Simulation summary

crystal & space group & theory & bulk modulus B [GPa] \\
\hline
Al₂GaP₃ & P3m1, No. 156 & DFT-PBEsol & 86 \\
Al4SbPAs2 & Pm & PET-OMat-S (machine-learned potential) & 64 \\